ZnCdTe$_{2}$ (#115) | WC (remark: doubtful: it includes the strain energy of another functional's geometry) | enthalpy of mixing ΔH$_{mix}$ from the F$\bar{4}$3m end members CdTe and ZnTe: 10.73 meV per atom
Zn$_{3}$CdTe$_{4}$ (#215) | B3LYP (remark: doubtful: it includes the strain energy of another functional's geometry) | enthalpy of mixing ΔH$_{mix}$ from the F$\bar{4}$3m end members CdTe and ZnTe: 9.626 meV per atom